Simulation summary

Calculations on a Ga atom (bonded to 5 O; 3.89 Å from the defect) at interstitial H (charge +1; as a hydroxyl; nearest metals Ga at 2.3 Å, In at 2.4 Å, Ga at 2.5 Å, In at 2.7 Å and Ga at 2.8 Å) in non-crystalline In-Ga oxide of metal composition In:Ga = 1:5 with r²SCAN (remark: not checked against measurements; a learned potential made the glass; without the cell's charged background, about 0.2 eV higher per unit of positive charge; with the core hole its sign may differ) yield an initial-state ΔBE(Ga 1s) vs. the Ga mean in the defect-free film of 0.15 eV and an initial-state contribution to the Ga 1s binding energy shift, referenced to the same atom with no defect present of 0.10 eV.